Simulation summary

1. the aqueous cleavage of the Si-N bond of SiH-NH at a corner of the cage Si4(NH)6, whose other corners bear H (a cluster model of silicon nitride) by water (helped by H3PO4), 3 further explicit waters, etchant at 1 mol/L, associative path: r²SCAN-D4/SMD//B3LYP-D4 (remark: this method missed its lab check; rough, as its top isn't a saddle; ωB97M-V's Si-N barriers are far below those from measured etch rates) free energy of activation ΔG_act (25 °C, max. rise from reactants or any prior minimum) 10.9 kJ mol⁻¹, base-10 logarithm of the per-bond Eyring rate in s⁻¹ at 25 °C and an etchant concentration of 1 mol L⁻¹ 10.9